Compound  Symmetry  System  Method  Remark  Result
GaAs  F-43m  interstitial Ni at the Ga core of the Lomer edge dislocation, Burgers vector 1/2⟨110⟩, line along ⟨110⟩, glide plane (001), core structure: 5/7 ring, one defect per 16.0 Å of line  DFT (r2SCAN)  this method missed its lab check in Si; may be much too strong, as the cell's other dislocations add to the shear; includes the potential of a charged line, which depends on the cell; the crystal between the cell's cores is strongly sheared  segregation energy to the dislocation with E$_{F}$ at VBM + 0.24 eV, sign chosen so that positive means attraction 0.73 eV; segregation energy to the dislocation with E$_{F}$ at VBM + 0.37 eV, sign chosen so that positive means attraction 0.63 eV
SiC  F-43m  Ga on Si's site at the Si core of the 30° Shockley partial, Burgers vector 1/6⟨112⟩, line along ⟨110⟩, glide plane (111), core structure: glide set, with its core atoms paired along the line, one defect per 12.3 Å of line  DFT (r2SCAN)  this method missed its lab check in Si  segregation energy from the bulk (charge state -1) to the dislocation core (charge state +1), Fermi level at mid-gap, sign chosen so that positive means attraction 0.97 eV; defect–dislocation binding energy for q = 0, positive for attraction 1.30 eV; defect–dislocation binding energy for q = -1, positive for attraction 0.43 eV
Si  Fd-3m  interstitial Ga at the Frank partial of interstitial type, Burgers vector 1/3⟨111⟩, line along ⟨110⟩, fault plane (111), core structure: 5/7 ring, with every atom fourfold, one defect per 15.4 Å of line  HSE06 on r²SCAN geometries  the same calculation in r2SCAN missed its lab check  defect–dislocation binding energy for q = +1, positive for attraction 1.51 eV
cubic GaSb  No. 216  H interstitial at the Ga-core 90° Shockley partial dislocation, Burgers vector 1/6⟨112⟩, line along ⟨110⟩, glide plane (111), core structure: glide set, with the double-period reconstruction, one defect per 17.3 Å of line  DFT (r2SCAN)  this method missed its lab check in Si; includes the potential of a charged line, which depends on the cell  segregation energy to the dislocation with E$_{F}$ at VBM + 0.07 eV, sign chosen so that positive means attraction 1.28 eV; segregation energy to the dislocation with E$_{F}$ at VBM + 0.37 eV, sign chosen so that positive means attraction 1.15 eV
cubic InP  No. 216  titanium on the indium sublattice at the In-core 30° Shockley partial dislocation, Burgers vector 1/6⟨112⟩, line along ⟨110⟩, glide plane (111), core structure: glide set, with its core atoms paired along the line, one defect per 16.7 Å of line  DFT (r2SCAN)  this method missed its lab check in Si  defect–dislocation binding energy for q = 0, positive for attraction 0.25 eV; defect–dislocation binding energy for q = +1, positive for attraction 0.50 eV
ZnTe  F-43m  Cd on Zn's site at the Te core of the 30° Shockley partial, Burgers vector 1/6⟨112⟩, line along ⟨110⟩, glide plane (111), lowest core structure found, one defect per 17.3 Å of line  HSE06 on r²SCAN geometries  the same calculation in r2SCAN missed its lab check in Si  defect–dislocation binding energy for q = 0, positive for attraction 0.17 eV
Ge  Fd-3m  interstitial Pd at the Lomer edge dislocation, Burgers vector 1/2⟨110⟩, line along ⟨110⟩, glide plane (001), core structure: 5/7 ring, one defect per 16.1 Å of line  HSE06 on r²SCAN geometries  the same calculation in r2SCAN missed its lab check in Si; an electronic state is unsure; the crystal between the cell's cores is strongly sheared  segregation energy to the dislocation with E$_{F}$ at VBM + 0.05 eV, sign chosen so that positive means attraction 1.00 eV; segregation energy to the dislocation with E$_{F}$ at VBM + 0.14 eV, sign chosen so that positive means attraction 1.00 eV
cubic Ag  No. 225  substitutional Pd on the Ag site at the 1/2⟨110⟩ edge dislocation, Burgers vector 1/2⟨110⟩, line along ⟨112⟩, glide plane (111), one defect per 9.9 Å of line  DFT-PBEsol  the same calculation in r2SCAN missed its lab check  segregation energy to the dislocation, sign chosen so that positive means attraction 0.05 eV